Calculated properties

| formula | space group | functional | me* [mₑ] |
|---|---|---|---|
| orthorhombic Nb2MoO8 | Cmm2, orthorhombic | DFT (PBEsol) | 1.24 |